{"compound": "WC-type ZrSe", "space_group": "P-6m2", "method": "GFN1-xTB (tight binding)", "DOS within ~0.2 eV of E_F [states/eV per atom]": 2.150, "mean carrier speed at the Fermi energy [10⁵ m/s]": 0.555}